Simulation summary

* alpha-Al2O3 (R-3c), N on O's site, charge +2, spin 1/2, about C1 symmetry, nucleus: Al with 5 O at 1.75 to 2.08 Å and 1 N at 2.06 Å, 2.06 Å from the atom with the most spin: HSE06 (remark: the isotropic part lacks core polarization) ²⁷Al isotropic hyperfine coupling constant -11.7 MHz, axial hyperfine coupling constant b of ²⁷Al with A∥ = a + 2b 1.77 MHz
* AlN, carbon on the aluminum site, charge 0, spin 1/2, about Cs symmetry, nucleus: Al with 4 N at 1.87 to 2.00 Å, 3.08 Å from the atom with the most spin, mean of 2 alike: r²SCAN on HSE06 geometries (remark: the isotropic part lacks core polarization) ²⁷Al isotropic hyperfine coupling constant 21.3 MHz, axial hyperfine coupling constant b of ²⁷Al with A∥ = a + 2b 1.71 MHz